With rVV10, we obtain for Ti3O5(OH)2 [C2/m] a lattice constant a of 15.942 Å, a lattice constant b of 3.759 Å, a lattice constant c of 9.551 Å and a cell angle β of 98.31 degrees.